Computed values

compound & space group & system & method & remark & result \\
\hline
CsKHgF$_6$ (cesium potassium mercury fluoride) & P3m1 & - & LDA & doubtful: the average over energy may be far from the value at the Fermi level itself, and can even change the other way & average DOS within approximately ±0.2 eV of the Fermi level 0.996 states/eV per atom \\
Sc3NiAl5 & P-62m & on the lattice of La3NiAl5 & HSE06 & - & average DOS within approximately ±0.2 eV of the Fermi level 0.328 states/eV per atom \\
VTiSi (vanadium titanium silicide) & P4/nmm & - & HSE06 & - & average DOS within approximately ±0.2 eV of the Fermi level 0.527 states/eV per atom \\
TiSe (titanium selenide) & P6$_3$/mmc & +1% axial strain along [0001] at fixed cross-section & PBEsol & - & average DOS within approximately ±0.2 eV of the Fermi level 0.544 states/eV per atom; average electron speed at the Fermi level 2.484 10⁵ m/s; energy difference ΔE with respect to the unstrained lattice 0.937 meV/atom; axial stress under uniaxial loading (tensile positive) 2.642 GPa \\
intermetallic ZrRhAl$_5$ & P4/mmm & - & r2SCAN & - & average DOS within approximately ±0.2 eV of the Fermi level 0.300 states/eV per atom \\
intermetallic MoIn$_4$ & Im$\bar{3}$m & - & WC & - & average DOS within approximately ±0.2 eV of the Fermi level 0.085 states/eV per atom \\
intermetallic Zr$_6$CdGa & Pm$\bar{3}$ & - & WC & - & average DOS within approximately ±0.2 eV of the Fermi level 0.605 states/eV per atom \\
HfSb$_2$ (hafnium antimonide) & P4/nmm & sheared by +6.75% between the [110] and [001] axes & r2SCAN & - & average DOS within approximately ±0.2 eV of the Fermi level 0.310 states/eV per atom; energy difference ΔE with respect to the unstrained lattice 9.020 meV/atom; τ$_{shear}$ 1.963 GPa \\
intermetallic Hf$_4$Al$_3$ & P6/mmm & - & PBEsol & - & average DOS within approximately ±0.2 eV of the Fermi level 0.425 states/eV per atom \\
MgHf3P4 & Pm-3m & - & r2SCAN & - & average DOS within approximately ±0.2 eV of the Fermi level 0.254 states/eV per atom \\
Au2Cu2SnSb & I4mm & +1% biaxial strain in the (001) plane & PBEsol & - & average DOS within approximately ±0.2 eV of the Fermi level 0.299 states/eV per atom; mean in-plane stress σ$_∥$ (positive = tensile) 0.809 GPa \\
GeP & R3m & - & r2SCAN-L & - & average DOS within approximately ±0.2 eV of the Fermi level 0.022 states/eV per atom \\
ZrAuGe2 & P4/nmm & - & r2SCAN & - & average DOS within approximately ±0.2 eV of the Fermi level 0.398 states/eV per atom \\
intermetallic Ni$_3$InSn$_2$ & P6/mmm & - & r2SCAN & doubtful & average DOS within approximately ±0.2 eV of the Fermi level 0.352 states/eV per atom \\
intermetallic CaAg$_2$La & Fm$\bar{3}$m & - & r2SCAN & - & average DOS within approximately ±0.2 eV of the Fermi level 0.740 states/eV per atom; average electron speed at the Fermi level 4.577 10⁵ m/s; shear modulus (VRH average) 20.03 GPa; E$_{Hill}$ 52.99 GPa; elastic modulus C$_{11}$ 72.06 GPa; elastic modulus C$_{12}$ 38.87 GPa \\
CaScCu2Pb2 & P-3m1 & +1.5% biaxial strain in the (0001) plane, other dimensions held & r2SCAN & - & average DOS within approximately ±0.2 eV of the Fermi level 0.435 states/eV per atom; mean in-plane stress σ$_∥$ (positive = tensile) 2.421 GPa \\
MnP-type NiSi & Pnma & -2% uniaxial strain along [100] & HSE06 & - & average DOS within approximately ±0.2 eV of the Fermi level 0.195 states/eV per atom; energy difference ΔE with respect to the unstrained lattice 1.910 meV/atom; axial stress under uniaxial loading (tensile positive) -2.487 GPa \\
LaTiO (lanthanum titanium oxide) & P4/nmm & - & rVV10 & - & average DOS within approximately ±0.2 eV of the Fermi level 1.134 states/eV per atom; spin polarization near E$_F$ -30.00 %; shear modulus (VRH average) 48.50 GPa; E$_{Hill}$ 126.1 GPa; elastic modulus C$_{11}$ 159.5 GPa; elastic modulus C$_{12}$ 105.8 GPa \\
intermetallic HfTiMnIr & P4mm & - & r2SCAN+rVV10 & - & average DOS within approximately ±0.2 eV of the Fermi level 0.186 states/eV per atom; average electron speed at the Fermi level 4.029 10⁵ m/s \\
MnCo2Al & Fm-3m & - & r2SCAN & doubtful: the average over energy may be far from the value at the Fermi level itself, and can even change the other way & average DOS within approximately ±0.2 eV of the Fermi level 0.575 states/eV per atom \\
NaBVO$_4$ & I$\bar{4}$ & - & PBEsol & - & average DOS within approximately ±0.2 eV of the Fermi level 0.410 states/eV per atom; spin polarization near E$_F$ 100 %; shear modulus (VRH average) 29.79 GPa; E$_{Hill}$ 78.23 GPa; elastic modulus C$_{11}$ 116.5 GPa; elastic modulus C$_{12}$ 38.83 GPa \\
intermetallic Ti$_3$Zn$_2$In & P4/mmm & - & r2SCAN-L & - & average DOS within approximately ±0.2 eV of the Fermi level 1.074 states/eV per atom \\
Sc2ZnAl3 & R-3m & - & PBEsol & - & average DOS within approximately ±0.2 eV of the Fermi level 0.719 states/eV per atom; shear modulus (VRH average) 70.22 GPa; E$_{Hill}$ 168.1 GPa; elastic modulus C$_{11}$ 188.9 GPa; elastic modulus C$_{12}$ 45.86 GPa; elastic modulus C$_{13}$ 42.89 GPa \\
intermetallic MnNbAl & P6$_3$/mmc & - & PBEsol & doubtful & average DOS within approximately ±0.2 eV of the Fermi level 0.724 states/eV per atom \\